Simulation summary

Cu₂O(111) (clean surface), surface Cu atom (bonded to H and O; 1.1 Å below the adsorbate-free surface's top heavy atom; one of 3 alike) beside reacted trisilylamine (split into H8NSi3 (on Cu and O) and H (on Cu)), coverage = 0.81/nm2 by r²SCAN ΔSCF on r²SCAN+rVV10 geometries (remark: its lab check passed, but had no case like this; another termination may be more stable; the surface is metastable, as it has a lower form; other products may be lower; less sure for a transition metal in a compound) → core-level Cu 2p3/2 binding-energy shift (relative to the substrate's own line) 0.63 eV, initial-state part of the Cu 2p3/2 shift (relative to the substrate's own line) 0.48 eV, final-state (screening) part of the Cu 2p3/2 shift (relative to the substrate's own line) 0.15 eV